[DFT (r2SCAN)] BaAgNiF6 (C2): threshold energy for strong absorption (10 per micrometer) = 0.436 eV, 589 nm reflectivity = 4.188 %, real part of the complex refractive index at 589 nm = 1.514, imaginary refractive index (589 nm) = 0.020, real part of the complex refractive index at 193 nm = 1.513, imaginary refractive index (193 nm) = 0.275